At the DD-PBE0 on HSE06 geometries level, silicon incorporated on the zirconium sublattice in monoclinic zirconium dioxide (charge +1, spin 1/2, about C1 symmetry, nucleus: Zr with 7 O at 2.08 to 2.19 Å, 2.08 Å from the atom with the most spin) (remark: the isotropic part is numerically unsure by about 3 MHz; the isotropic part lacks core polarization) shows a ⁹¹Zr isotropic hyperfine coupling constant of 13.1 MHz.
At the HSE06 level, C on O's site next to a vacancy of O in HfZrO4 (Pc) (polar orthorhombic phase, Hf and Zr in alternate (001) planes, charge +3, spin 1/2, on the O site with 1 Hf and 2 Zr at a mean 2.11 Å and the O site with 2 Hf and 1 Zr at a mean 2.11 Å, about C1 symmetry, nucleus: Zr with 6 O at 2.04 to 2.28 Å and 1 C at 2.27 Å, 2.27 Å from the atom with the most spin) (remark: the isotropic part is numerically unsure by about 3 MHz; the isotropic part lacks core polarization) shows a ⁹¹Zr isotropic hyperfine coupling constant of 7.53 MHz.